DFT results

| compound | space group | system | functional | remark | substitution energy [eV] |
|---|---|---|---|---|---|
| Rb2TeO2F4 | I4/m | Sr substituting for Rb, 1 in 8 | r2SCAN | - | -1.16 |
| Sr₂Cu₄ZnSi₃ | C222, no. 21 | germanium substituting for silicon (4-fold site), 1 in 9 | OFR2 | doubtful: it includes the strain energy of another functional's geometry | -0.13 |
| NbO (niobium(II) oxide) | Pm3̄m, no. 221 | silicon substituting for niobium, 1 in 12 | HSE06 | doubtful | 2.79 |
| Y₅Sn₃ | P6₃/mcm, no. 193 | zinc substituting for tin, 1 in 12 | BEEF-vdW | doubtful: it includes the strain energy of another functional's geometry | 1.57 |
| Cd₅HgSe₆ | Cm, no. 8 | arsenic substituting for selenium (site 4 of 6), 1 in 18 | PBEsol | - | 1.97 |
| GeSi₂C₂Sn | P6₃mc, no. 186 | antimony substituting for tin, 1 in 8 | HSE06 | - | 1.88 |
| PdSe (palladium monoselenide) | P4₂/m, no. 84 | beryllium substituting for palladium (site 1 of 3), 1 in 16 | PET-OMAD-S (machine-learned potential) | - | 0.08 |
| CdZnSSe | Pmn2₁, no. 31 | arsenic substituting for selenium, 1 in 8 | r2SCAN | - | 2.39 |
| Zn₃Se₂Te | I4̄m2, no. 119 | sulfur substituting for selenium, 1 in 10 | HSE06 | doubtful: it includes the strain energy of another functional's geometry | -0.07 |
| Ni₅Cu₃In₄ | P2/m, no. 10 | germanium substituting for indium (next to 3 Cu and 7 Ni), 1 in 8 | HSE06 | - | -0.68 |
| Y₂IrSi₂ | C2/m, no. 12 | silver substituting for iridium, 1 in 6 | optB86b-vdW | doubtful: it includes the strain energy of another functional's geometry | 1.73 |
| Pb₄Sn₃Se₂Te₅ | Cm, no. 8 | sodium substituting for lead (site 4 of 4), 1 in 12 | PET-OMAD-S (machine-learned potential) | - | -0.85 |